Simulation summary

formula; space group; system; theory; remark; result
CuAu-ordered Al₀.₅In₀.₅As; -; -; PBE; -; atomic volume 26.3 Å³/atom
monoclinic InAlAsBi; Pm; neutral As interstitial, 32-site supercell, all Δμ = 0 relative to the elemental phases; PBE; -; formation energy E_f 1.11 eV
tetragonal Mg₃SSe₂; I-4m2; (100) surface, 4.1 Å slab; r2SCAN; doubtful: it includes the strain energy of another functional's geometry; γ_surf 0.49 J/m^2
GaSb; Pa-3; (001) surface, 7.5 Å film; PBE; -; "average nearest-neighbor distance 2.659 angstrom; slab thickness between the outermost nuclei 6.251 angstrom; minimum distance between any two atoms 2.648 angstrom"
monoclinic ordered Si₁.₅Ge₁.₅N₄; Cc; O atom occupying a N lattice site (site 4 of 8), substituted fraction x = 1/16; PBEsol; -; "unit cell dimension a 7.939 angstrom; b 14.21 angstrom; c-axis length 5.753 angstrom; ⟨dNN⟩ (dopant site, 3-fold coordination) 1.906 angstrom; change in average atomic volume 1.384 %"
LaY3O6; P3m1; (11-20) surface, 7.4 Å film; SevenNet-0 (machine-learned potential); -; γ_surf 1.09 J/m^2
ZrWC2; P-6m2; (11-20) surface, 6.1 Å film; PBEsol; -; γ_surf 2.69 J/m^2
WP2; C2/m; (100) surface, 3.7 Å film; PBE; doubtful: it includes the strain energy of another functional's geometry; γ_surf 1.54 J/m^2
orthorhombic TiIrO₄; Cmmm; neutral missing O atom (next to 2 Ir and 1 Ti), 24-atom host supercell; revPBE; -; density of states N(E) averaged over approximately EF ± 0.4 eV 0.435 states/eV per atom
GeSi5; Imm2; (100) surface, 7.8 Å film, hydrogen-capped; PBEsol; -; theoretical bandgap 1.08 eV
monoclinic ordered GeS₀.₂₅Te₀.₇₅; Pm; -; LDA; doubtful: it includes the strain energy of another functional's geometry; formation energy -0.06 eV per atom
rhombohedral PtAu; R-3m; (11-20) surface, 8.4 Å slab; PBEsol; -; γ_surf 1.84 J/m^2